{"compound": "Ba1 P3 Rh5", "space_group": "#63", "method": "r²SCAN", "heat of formation [eV per atom]": -0.86}
{"compound": "Co4 Mn1 Sn6", "space_group": "#8", "method": "r²SCAN", "heat of formation [eV per atom]": 0.08}
{"compound": "K6 Mg1 Te4", "space_group": "#186", "method": "diffusion Monte Carlo on cohesion (with LDA's fixed nodes)", "diffusion Monte Carlo cohesive energy [eV per atom]": 2.78}
{"compound": "C1 Zn1 Zr2", "space_group": "#63", "method": "r²SCAN", "V/N [A^3/atom]": 16.4}